Computed values

Crystal & Space group & System & Functional & Remark & Result \\
\hline
OH-bearing a-SiO2 + 4.1 HF(ads)/nm² in a rearranged geometry & - & A = 1.45 nm² per surface cell & r2SCAN+rVV10 & a rebuilt layer, which a real surface needn't reach; one patch of a glass that a learned potential made & ⟨q_Bader⟩ before modification, lifted surface Si bonded to 1 added F 3.37 e; average Bader atomic charge after the modification, for lifted surface Si bonded to 1 of the added F 3.36 e; average length on the unmodified surface of the back bonds to O that stay intact, for surface Si later lifted and bonded to 1 added F 1.620 Å; mean d(Si–O) of intact back bonds after modification (lifted surface Si bearing 1 added F) 1.606 Å \\
zinc-blende GaAs & F-43m & H on As's site, neutral, H relaxed off the site, like an interstitial beside a vacancy & r2SCAN + T-matrix and Boltzmann transport & this method missed its lab check; rough, as an atom is too loosely held to be harmonic & defect concentration for a 10% reduction in lattice thermal conductivity at 300 K 1.8e+18 cm⁻³; defect concentration for a 50% reduction in lattice thermal conductivity at 300 K 2.9e+19 cm⁻³ \\
Cl on O's site in amorphous In-Ga-Zn oxide (In:Ga:Zn = 10:1:1) & - & mean over sites, Fermi level at the conduction band minimum, against ½Cl2 and ½O2 & HSE06 & a learned potential made the glass; not checked against measurements; some sites trap no further electrons & energy required to form the defect in charge state +1 1.38 eV \\
gaseous Rh(NMe2)⁺ & - & quartet, cation of: (dimethylamido)rhodium & B2GP-PLYP-D3(BJ)//ωB97X-D3(BJ) & the doublet is spin-contaminated, so the true gap may differ much; a ground state's spin is unsure & doublet-state electronic energy with respect to the quartet state 0.21 eV \\
acac adsorbed on Co/Si-terminated CoSi(100) & - & acac: acetylacetonate & optB88-vdW//rev-vdW-DF2 & the same calculation in rev-vdW-DF2 missed its lab check & E_f [CH4(g)/H2O(g)/H2(g) reference] 3.46 eV \\
H-terminated Si(111) (one H per surface Si atom) & - & reaction Si-H* + Si2Cl6 → Si-Si(SiCl3)Cl2* + HCl (ligand exchange on a hydrogen-ended surface; SiCl3 = trichlorosilyl), lateral cell size 1.15 nm² & transition-state theory on r2SCAN+rVV10 & not checked against measurements & log10 of the first-order rate constant in s⁻¹ for barrier crossing from the adsorbed state at 300 °C -8.3; log10 of the first-order rate constant in s⁻¹ for barrier crossing from the adsorbed state at 400 °C -5.2 \\
near-interface trivalent silicon (two Si back bonds, one O back bond), Al2O3 on Si(001) & - & 0.6 Å into the Si from interface 1, the upper (001) face of Si against Al2O3, total charge 0, reaction: Si• + H2O → Si-OH + H & HSE06 & one path at one site in one model; the released atom ends up bonded, not free; an end point may not be fully relaxed; not checked against measurements & energy change from the isolated neutral dangling bond and gaseous H2O to the final state -0.43 eV \\
alpha-Al2O3 & - & (C_O–N_O) defect complex, charge -1, atom: C with 1 N at 1.85 Å and 4 Al at 1.90 to 2.08 Å, part of the defect & HSE06 ΔSCF on r2SCAN geometries & such values missed their lab check & C 1s core-level shift with respect to C_Al in the +1 charge state -10.96 eV \\
Ru(0001) with no preadsorbed species & - & band of the rock of CH3 bonded to three Ru (mixed with the antisymmetric C-H stretch of CH3 bonded to three Ru; the higher in wavenumber of 2 such; one mode per cell) at the reacting site before the step Me* + H* → CH4 (earlier: CH4 dissociates at a bond to H), A_cell = 1.0 nm² & rev-vdW-DF2 & not checked against measurements & IIR per cell (E ⊥ surface) 0.1 km/mol \\
AlBrI2 adsorbed on an aluminum-terminated γ-TiAl(110) slab & - & - & detailed balance with unit sticking on optB88-vdW//rev-vdW-DF2 & the same calculation in rev-vdW-DF2 missed its lab check on binding energies; some starts fell apart, so it may be short-lived & log10 of the thermal desorption rate constant k_des in s⁻¹ at 200 °C -5.5; log10 of the thermal desorption rate constant k_des in s⁻¹ at 300 °C -1.5; log10 of the thermal desorption rate constant k_des in s⁻¹ at 400 °C 1.2 \\
Mo (110), bare & - & reaction MoO2Cl2 → MoO2Cl* + Cl* at a full inhibitor layer of ethanol (bound by EtOH → C2H5O* + ½ H2; 5.9 per nm²), 1.54 nm² surface unit cell, gas-phase pressure of 10 Pa & transition-state theory on optB88-vdW//r2SCAN+rVV10 & not checked against measurements; from a constrained structure, not a true saddle; the adsorbed precursor is ionized, so this holds only at about one per cell; the inhibitors move aside, over an unknown barrier; the top may be a constrained point on the way into the layer; with estimated vibrations & log10 of the net turnover frequency in s⁻¹ at 250 °C, neglecting competing reactions 4.2; log10 of the net turnover frequency in s⁻¹ at 400 °C, neglecting competing reactions 3.9; log10 of the net turnover frequency in s⁻¹ at 550 °C, neglecting competing reactions 1.0 \\
non-polar orthorhombic HfO2 (space group Pbcn) co-doped with 12.5 cat.% Ga and 12.5 cat.% Ta & - & unstressed, disorder represented by a single Hf24Ga4Ta4O64 quasirandom cell & HSE06 on r2SCAN+rVV10 geometries & not checked against measurements & relative energy (polar Pca2_1 phase = 0) -56.8 meV per formula unit \\
baddeleyite-type HfO2 & - & Co_i, net spin moment: 2 μB for charge +3, 1 μB for charge +2 & HSE06 & the host also self-traps holes; such barriers missed their lab check, and real ones can be far lower & classical h⁺ capture barrier (CCD curve crossing, q_initial = +2) 0.01 eV; Marcus hole-capture barrier, q = +2 0.01 eV \\
reduced-density amorphous InGaZnO4 (ρ = 4.75 g cm⁻³) & - & H atom (neighbours Zn at 1.65 Å (which has 3 O), Ga at 1.85 Å (3 O); nearest O at 2.74 and 2.75 Å) at an O vacancy holding two H (charge 0; as two H on metals; the missing O was bonded to 1 Ga and 2 Zn; nearest metals Ga at 1.8 Å, Zn at 2.0 Å, Zn at 2.8 Å, In at 2.9 Å and Ga at 3.7 Å) & r2SCAN & such values missed their lab check, which had only other elements; a learned potential made the glass & ²H quadrupole coupling constant C_Q 0.064 MHz; EFG asymmetry parameter η 0.12 \\
a single Ir adatom on Cu(100) under 3% of biaxial compression & - & - & r2SCAN+rVV10 & - & nearest Cu neighbor distance in the transition-state geometry of the most favorable hop 2.30 Å; vertical distance above the clean surface's outermost atom at the saddle of the minimum-barrier hop 1.73 Å; q_Bader at the saddle point of the easiest hop -0.40 e; adatom spin moment magnitude (Hirshfeld) at the lowest-barrier hopping saddle point 1.21 Bohr magnetons \\
gaseous [MgH2]2 & - & - & PBE0-D3(BJ) & - & magnitude of the dipole moment 0.03 D; HOMO level -7.40 eV; theoretical HOMO/LUMO gap, ΔEH-L 5.72 eV; ZPE correction to the electronic energy 60.9 kJ mol⁻¹; standard molar entropy S°_m(298 K) 272 J/(mol K); harmonic IR peak position of the most intense band 1241 cm⁻¹ \\
a 3-atom W cluster on TiN(111), with a full layer of O in the places of the next N & - & lowest heaped or upright form & r2SCAN+rVV10 & an idealized termination & smallest W-W separation within the cluster 2.19 Å; nearest-neighbor distance to a surface O atom 1.99 Å; total Bader charge of the cluster 1.79 e; ms of the cluster (Hirshfeld, net) 0.2 Bohr magnetons; cluster adhesion energy referenced to the unrelaxed gas-phase cluster in its supported shape (positive means bound) 5.36 eV \\
MoSi2 & I4/mmm & C11b structure, in uniaxial strain normal to (001), lateral lattice held & r2SCAN & past the first instability in r2SCAN & relative change in volume ΔV/V0 under 12% tensile strain 12.0 %; relative change in volume ΔV/V0 under 15% tensile strain 15.0 %; relative change in volume ΔV/V0 under 18% tensile strain 18.0 %; relative change in volume ΔV/V0 under 21% tensile strain 21.0 % \\
the gas-phase reaction SiCl2(NH2Me) → SiCl2 + MeNH2 & - & - & a collision-limit estimate on ωB97M-V//PBE0-D3(BJ) & not checked against measurements & upper-bound log10 k(p→∞) at 200 °C, with k in s⁻¹ 6.3; upper-bound log10 k(p→∞) at 300 °C, with k in s⁻¹ 8.3; upper-bound log10 k(p→∞) at 400 °C, with k in s⁻¹ 9.7 \\
amorphous oxide with a metal composition of In:Ga:Zn = 1:1:2 & - & O atom (neighbours Ga at 1.83 Å (which has 4 O), Zn at 1.94 Å (4 O), Zn at 1.94 Å (5 O)), defect-free, melt-quenched sample 4, broadened by 1 eV, energy scale aligned to the experimental peak of ZnO & r2SCAN with a full core hole & such values missed their lab check; a learned potential made the glass & oxygen K-edge photoabsorption onset (defined by σ reaching 0.25 Mb) 532.36 eV; center of mass of the O K-edge XAS spectrum between 528 and 548 eV 538.70 eV; O K-edge XANES peak energy (peak 1 of 3) 534.2 eV; photon energy of O K-edge absorption peak 2 of 3 535.7 eV; E_peak (O K-edge absorption, peak 3 of 3) 538.0 eV \\
interstitial H near the SiO2/4H-SiC interfaces on both polar faces & - & 4.1 Å into the amorphous SiO2 from interface 2, the C face, (000-1), of 4H-SiC against SiO2, bonded to 1 O at charge +1, bonded to 1 Si at charge -1 & r2SCAN & one site in one model; shallow levels aren't counted & stable charge state at the VBM of 4H-SiC 1 e; equilibrium defect charge with EF aligned to the bottom of the conduction band of 4H-SiC -1 e \\
dissociation of adsorbed AlH3(N(CH3)3) into adsorbed AlH3 and adsorbed N(CH3)3 on Al-terminated Al3Ti(110) & - & - & harmonic transition-state theory on rev-vdW-DF2 & this method missed its lab check on barriers & lg(k_fwd/s⁻¹) at 200 °C 7.4; lg(k_fwd/s⁻¹) at 300 °C 8.5; lg(k_fwd/s⁻¹) at 400 °C 9.2; base-10 logarithm of the per-site reverse rate constant in s⁻¹ at 300 °C and unit coverages 6.9; log10 γ at 300 °C, γ = reaction probability per gas-surface collision 0.0 \\
rutile polymorph of TiO2 & - & single-domain (111) film, 25% of the misfit to SnO2 accommodated elastically, C2/c structure, referred to ideal rutile axes a ≤ b, 0 K, constant-strain conditions & LDA & the same calculation in r2SCAN+rVV10 missed its lab check; its symmetry isn't settled; undoped rutile TiO2 comes out much too soft & avg. static dielectric constant κ 640; static dielectric constant perpendicular to the film 388; static dielectric tensor component εaa 398; static relative permittivity along the b axis 398; c-axis static dielectric constant 1110 \\
HfSiO4 & I41/amd, No. 141 & Bi_Hf & DD-RSH-CAM & a charge may not be stable; this method missed its lab check on levels & zero-phonon line energy E_ZPL for capture of an electron by the defect with charge 0 5.87 eV; Franck–Condon relaxation energy on electron trapping by the 0 charge state 1.14 eV; average phonon energy ⟨ħω⟩ for electron trapping at a defect of charge 0 93 meV; lower bound on the Huang–Rhys factor S for electron capture in charge state 0 12.3; classical electron capture barrier for charge state 0 4.92 eV; photoluminescence peak energy for radiative recombination of a conduction-band electron with the defect in charge state 0 4.73 eV \\